the formation of [CoF$_6$]³⁻ and H$_2$O from [CoF$_5$(H$_2$O)]²⁻ and F⁻ in aqueous solution was studied in ωB97M-V/C-PCM//B3LYP-D4 with no outer waters (remark: the same calculation in ωB97M-V/SMD missed its lab check; a species may have a lower form), where its log₁₀ K$_{bind}$ (25 °C) equals 3.6.